First-principles data

Crystal & Symmetry & Case & Method & Average volume per atom [Å^3/atom] \\
\hline
rhombohedral ordered Mg$_{0.5}$Zn$_{0.5}$Te & R3m, no. 160 & ε$_{biax}$ = +0.75% in the (0001) plane & r²SCAN & 31.4 \\
BaRh2In & R-3m & - & r²SCAN & 25.9 \\